DFT results

compound	symmetry	system	functional	remark	result
quartz (SiO2)	#154	N_O–P_Si complex, charge -1, spin 1/2, about C1 symmetry, nucleus: Si with 4 O at 1.60 to 1.63 Å, 2.98 Å from the atom with the most spin	r2SCAN on HSE06 geometries	this charge is never the stable one	net unpaired spin inside the atomic Voronoi polyhedron 0.002 electrons
Si	-	Tl_Si center, charge 0, spin 1/2, about C3v symmetry, nucleus: Si with 4 Si at 2.35 to 2.36 Å, 5.82 Å from the atom with the most spin, mean of 3 alike	PBEsol on HSE06 geometries	probably depends on the cell's size	net unpaired spin inside the atomic Voronoi polyhedron 0.010 electrons
4H-SiC	#186	Cr_Si center, 4H polytype, charge -1, spin 3/2, on the quasi-cubic site of Si, about Cs symmetry, nucleus: Si with 4 C at 1.85 to 1.91 Å, 3.12 Å from the atom with the most spin, mean of 2 alike	HSE06	-	net unpaired spin inside the atomic Voronoi polyhedron 0.012 electrons; atomic s spin population ρs (PAW sphere) 0.003 electrons; integrated p spin density inside the atomic PAW sphere 0.005 electrons
m-HfO2	-	Au_Hf center, charge +2, spin 1/2, about C1 symmetry, nucleus: Hf with 7 O at 2.02 to 2.24 Å, 2.15 Å from the atom with the most spin	HSE06	-	net unpaired spin inside the atomic Voronoi polyhedron -0.011 electrons; integrated p spin density inside the atomic PAW sphere -0.001 electrons; d-orbital spin population in the atom's PAW sphere -0.011 electrons